First-principles data

When an S atom (bonded to 3 Rh of the surface) of reacted COS (split into CO (on Rh) and S (on Rh)) on bare (111)-oriented rhodium surface (coverage 1.01 per nm²) is calculated with r2SCAN+rVV10 (remark: other products may be lower), the length of the shortest bond from sulfur to surface rhodium is 2.24 Å, the d<sub>max</sub>(S–Rh_surf) is 2.25 Å and the height above the topmost non-hydrogen atom of the adsorbate-free surface is 1.7 Å.